First-principles data

| formula | space group | system | method | largest host-atom relaxation distance [angstrom] |
|---|---|---|---|---|
| SnSiGe2 | R3m | neutral O interstitial, 32-atom cell | DFT-PBEsol | 0.430 |
| monoclinic KH$_2$N | P2$_1$/m, no. 11 | neutral N interstitial, 32-atom cell | DFT-r2SCAN | 1.039 |
| trigonal Cd$_2$PI | P3m1, no. 156 | neutral vacant Cd site (4-fold site), 36-atom cell | DFT-PBE | 0.421 |
| wurtzite MgTe | P63mc | neutral Cu interstitial, under -0.75% of biaxial strain in the (0001) plane, 36-atom cell | DFT-PBE | 0.065 |
| MoSiC2 | P-4m2 | neutral F interstitial, under +1% of biaxial strain in the (001) plane (on the ordered crystal's own axes), 32-atom cell | DFT-PBE | 0.188 |
| cubic Ag | Fm$\bar{3}$m, no. 225 | neutral N interstitial defect, 27-atom cell | DFT-PBE | 0.126 |
| MnO | R-3m | neutral O interstitial, 28-atom cell | DFT-r2SCAN | 0.569 |
| trigonal SnPtS$_2$Se$_2$ | P3m1, no. 156 | neutral O interstitial defect, 24-atom cell | r2SCAN+D3(BJ) | 0.456 |